Sr2PtAl (R3m), +2% strain along the [11-20] axis, no transverse cell relaxation; r²SCAN; density of states within about 0.2 eV of the Fermi level: 0.787 states/eV per atom; mean Fermi velocity: 4.484 10⁵ m/s; energy relative to the unstrained cell: 2.325 meV/atom; uniaxial stress, positive in tension: 0.959 GPa
NbMo2Se2Te4 (P3m1), under biaxial strain of -4.5% in the (0001) plane; rVV10; density of states within about 0.2 eV of the Fermi level: 0.470 states/eV per atom; energy relative to the unstrained cell: 49.69 meV/atom; mean in-plane stress, positive in tension: -7.463 GPa